Simulation summary

DFT (PBEsol) run on tetragonal Sn2LaKO6 [P4/mmm], [110]–[001] shear strain: +2.25% finished: elastic strain energy = 1.513 meV atom⁻¹, τ_shear = 1.760 GPa
DFT (PBE) run on MgZnO2 [R-3m], +2% biaxial strain in the (0001) plane finished: perpendicular strain ε_⊥ along the (0001) normal = -1.144 %
PET-OMat-S (machine-learned potential) run on trigonal AlScIn4N6 [P3m1], under 5 GPa pressure (remark: without LO-TO splitting) finished: maximum zone-center phonon frequency (no LO-TO splitting) = 744 cm⁻¹
DFT (PBE) run on PbO, freestanding sheet finished: VBM depth below vacuum = 4.59 eV
rev-vdW-DF2 run on tetragonal SnCdS2 [P4mm] finished: unit-cell parameter a = 5.030 angstrom, lattice parameter c = 3.852 angstrom, D_calc = 5.030 g/cm³, average nearest-neighbor distance ⟨d_NN⟩ = 2.644 angstrom
PBE+U run on monoclinic Fe2Sc3O7 [Cm] finished: ΔH_f = -2.94 eV per atom
DFT (LDA) run on trigonal MnAs2O6 [P-31m] (remark: doubtful: it includes the strain energy of another functional's geometry) finished: ΔH_f = -1.47 eV per atom
MEAM (force field) run on orthorhombic PdNi3 [Cmmm] finished: V/N = 12.2 Å3/atom
DFT (PBE) run on orthorhombic Au2In3Ag3 [Pmm2], under 4 GPa pressure finished: DOS within ~0.2 eV of E_F = 0.291 states/eV per atom
SCAN run on tetragonal CrWO6 [P4/mmm] (remark: doubtful: it includes the strain energy of another functional's geometry) finished: ΔH_f = -1.69 eV per atom
DFT (LDA) run on orthorhombic HgO [Imm2] (remark: doubtful: it includes the strain energy of another functional's geometry) finished: ΔH_f = -0.40 eV per atom [observed: HgO (yellow, Pnma): formation enthalpy = -90 kJ/mol (298 K)]
DFT (PBE) run on simple cubic Sb, under 1 GPa pressure (remark: doubtful) finished: DOS within ~0.2 eV of E_F = 0.488 states/eV per atom
hybrid DFT (HSE06) run on monoclinic TiBaF6 [P2/m] finished: calculated E_gap = 2.90 eV
hybrid DFT (HSE06) run on wurtzite LiCl finished: calculated E_gap = 7.19 eV [observed: LiCl (rock-salt, Fm-3m): band gap = 9.5 eV (approximate)]
DFT (PBE) run on tetragonal ZrO2 [P42/nmc], ε_[001] = -2.4%, uniaxial finished: calculated E_gap = 3.78 eV [observed: unstrained ZrO2 (tetragonal, P42/nmc): band gap = 5.8 eV]
GFN1-xTB (tight binding) run on orthorhombic Zr3S4 [Cmmm], (100) biaxial strain, ε = +3% finished: V/N = 22.3 Å3/atom